Simulation summary

formula & space group & system & method & remark & result \\
\hline
orthorhombic Zn2SnO4(001) [spinel (100)] on top of cubic SnF3(100) & - & - & r²SCAN+rVV10 & - & W_sep 0.99 J/m2; interfacial dipole energy -0.79 eV \\
Hf6FeSi2 & P-62m & - & r²SCAN+SOC & - & magnetocrystalline anisotropy energy 1.1 meV per magnetic atom \\
cubic Mn2RuSi & F-43m & - & r²SCAN+SOC & - & Ru orbital magnetic moment (spin quantization axis along [110]) 0.007 μ_B \\
orthorhombic AuRb2TaTe4 & Fddd & Mössbauer hyperfine parameters of 197Au & r²SCAN+rVV10 & - & Au quadrupole splitting -1.60 mm/s; EFG tensor eigenvalue Vzz for Au -15.0 ×10²¹ V/m²; η of the EFG at Au 0.15 \\
LaAuZnGe2 & I-4m2 & - & r2SCAN & - & magnitude of CQ(Au) 121 MHz; highest pure quadrupole resonance frequency of gold 60.7 MHz \\
V2W & P-3m1 & - & r²SCAN+SOC & - & MAE/V -1.83 MJ/m³; magnetocrystalline anisotropy energy -0.24 meV per magnetic atom \\
Mg4RhPt2 & R-3m & - & r2SCAN & - & EFG tensor eigenvalue Vzz for Pt 7.41 ×10²¹ V/m²; η of the EFG at Pt 0.00 \\
monoclinic Nb2O15P4 & P21 & Ta on the Nb site, Wyckoff position 2a at (0.2, 0, 0.4), chemical potentials most favourable to the defect & r²SCAN with HSE06 band edges & further charges may be stable & midgap formation energy 0.22 eV \\
tetragonal CuFeP & P4/nmm & - & r²SCAN+SOC & - & Fe orbital magnetic moment (spin quantization axis along [110]) 0.028 μ_B; orbital magnetic moment of iron with spins along c 0.017 μ_B \\
orthorhombic AuZn3 & Pmmn & - & r2SCAN & - & EFG tensor eigenvalue Vzz for Au -2.76 ×10²¹ V/m²; η of the EFG at Au 0.73; magnitude of CQ(Au) 36.5 MHz; highest pure quadrupole resonance frequency of gold 19.8 MHz \\
monoclinic CsFeP2S7 & C2 & - & r2SCAN & - & slowest spin-wave velocity vsw 0.56 km s⁻¹ \\
hexagonal Al3PtSc3Si2 & P-62m & - & r2SCAN & - & EFG tensor eigenvalue Vzz for Pt -2.64 ×10²¹ V/m²; η of the EFG at Pt 0.00 \\
Ir2Ge5 & C2/c & 193Ir Mössbauer spectrum & r2SCAN & - & Ir quadrupole splitting 3.02 mm/s; EFG tensor eigenvalue Vzz for Ir 18.5 ×10²¹ V/m²; η of the EFG at Ir 0.60 \\
YPS4 & P-1 & - & r²SCAN+rVV10 and r²SCAN & - & m_pol (holes) 2.3 m0 \\
ZrSnSe2 & R-3m & - & r²SCAN+rVV10 & - & visible transmittance T_vis at a film thickness of 10 nm 36 % \\
tetragonal BLiO2 & - & Ge on the B site, at the chemical potential limit most favorable to the defect & r²SCAN with HSE06 band edges & - & midgap formation energy 2.29 eV \\